the hafnium nickel germanide HfNi₉Ge₂ (P4/mmm) was studied in r2SCAN, where its closest Ni–Ge contact distance equals 2.48 Å, its Ni–Ni nearest-neighbor distance equals 2.48 Å and its closest Hf–Ni contact distance equals 2.55 Å. the cesium gadolinium chromium sulfide CsGdCrS₃ (Cmcm) was studied in r²SCAN+rVV10, where its closest Cr–S contact distance equals 2.34 Å, its closest Gd–S contact distance equals 2.75 Å and its closest Cs–S contact distance equals 3.57 Å. Within r2SCAN, intermetallic Sr₃Ca₇Pt₄ (C2/m) is found to have a closest Ca–Pt contact distance of 2.88 Å and a closest Sr–Pt contact distance of 3.26 Å. intermetallic Mg₂HfIn (P4/mmm) was studied in r2SCAN, where its closest Hf–In contact distance equals 3.06 Å and its Mg–Mg nearest-neighbor distance equals 3.06 Å.